Simulation summary

Pd9Fe2Mg [P4/mmm, #123] by r²SCAN → lattice constant a 3.882 Å, lattice constant c 11.66 Å